When the dissociation step *Al(CH3)F → *AlF + *CH3 on the (111) facet of Mo is calculated with harmonic transition-state theory on r2SCAN+rVV10//rev-vdW-DF2 (remark: the same calculation in rev-vdW-DF2 missed its lab check on barriers), the log10 k_f(200 °C) in s⁻¹ is 7.6, the log10 k_f(300 °C) in s⁻¹ is 8.7, the log10 k_f(400 °C) in s⁻¹ is 9.4 and the log10(k_rev/s⁻¹) at 300 °C, per site at unit coverages is 8.4.
When the reaction cyclo[C(C(CH3)2)CHCHC(CH3)(O)CHCH]* + O* → cyclo[C(C(CH2)(CH3))CHCHC(CH3)(O)CHCH]* + OH* on Ru(10-11) is calculated with harmonic transition-state theory on optB88-vdW//rev-vdW-DF2 (remark: the same calculation in rev-vdW-DF2 missed its lab check on barriers), the log10 of the site-normalized forward rate constant in s⁻¹ at unit coverages, 200 °C is 0.3, the log10 of the site-normalized forward rate constant in s⁻¹ at unit coverages, 300 °C is 2.5, the log10 of the site-normalized forward rate constant in s⁻¹ at unit coverages, 400 °C is 4.1 and the log10(k_rev/s⁻¹) at 300 °C, per site at unit coverages is 3.2.